rev-vdW-DF2 gives SnSc2Te4 (space group I-4m2) a V/N of 30.8 Å^3/atom. SevenNet-l3i5 (machine-learned potential) predicts that ordered Zr0.75Ti0.25Bi (space group P3m1) has a V/N of 25.8 Å^3/atom.